{"compound": "amorphous InGaZnO4 with one O atom replaced by Cl", "system": "where the host O had one 1.83 Å bond to Ga and two bonds to Zn of 1.93 and 1.96 Å", "method": "HISS", "remark": "a learned potential made the glass; not checked against measurements; one site in one model; includes a lasting rearrangement of the glass", "(+/-) CTL below the CBM [eV]": -0.90}
{"compound": "oxygen vacancy (V_O) in amorphous indium gallium zinc oxide with In:Ga:Zn = 1:3:2", "system": "168-atom model no. 4", "method": "r²SCAN", "remark": "a learned potential made the glass; not checked against measurements; the RPA puts such levels lower in energy; corrected for the glass's own relaxation", "E_c − E(+2/0), lowest-energy site for each charge state [eV]": -0.13}